First-principles data

formula	space group	case	method	result
hexagonal Sn₃Pd₂(0001) surface	P6₃/mmc, No. 194	13.0 Å film	r2SCAN	specific surface energy 0.87 J m-2
tetragonal Nb₅Se₄	I4/m, No. 87	point defect Br_Se, 1 in 12	r2SCAN	lattice parameter along the a axis 9.962 Å; c-axis length 3.442 Å; average distance from the impurity site to the 6 nearest atoms 2.914 Å; relative change in volume per atom 0.185 %